Simulation summary

r2SCAN run on trigonal AlLaTeO6 [P312] finished: magnetic moment per atom = 0.0 μ_B/atom
r2SCAN run on hexagonal InFe3Ge2 [P6/mmm] finished: magnetic moment per atom = 0.0 μ_B/atom
r2SCAN run on Sc3SbTe3 [I4132] finished: magnetic moment per atom = 0.0 μ_B/atom
r2SCAN run on m-Nb12O29 (remark: the magnetic order is undecided) finished: magnetic moment per atom = 0.0 μ_B/atom
r2SCANh run on triclinic ZnHg3Mg8S12 [P1] finished: magnetic moment per atom = 0.0 μ_B/atom
r2SCAN run on tetragonal Sn2Au4K [I4/mcm] finished: magnetic moment per atom = 0.0 μ_B/atom
r2SCAN run on monoclinic Pd2BiTe3 [P21] finished: magnetic moment per atom = 0.0 μ_B/atom
r2SCAN run on trigonal ZnAu2Mg3 [P-3m1] finished: magnetic moment per atom = 0.0 μ_B/atom
r2SCAN run on orthorhombic MoNbO4 [Cmmm] finished: magnetic moment per atom = 0.0 μ_B/atom
r2SCAN+U run on triclinic VCo16Ca3O32 [P1] finished: magnetic moment per atom = 0.0 μ_B/atom
r2SCANh run on monoclinic CdHg2Te3 [Cc] finished: magnetic moment per atom = 0.0 μ_B/atom
r2SCAN run on Dy5Hf3N8 [R-3m] (remark: 4f moments left out) finished: magnetic moment per atom = 0.0 μ_B/atom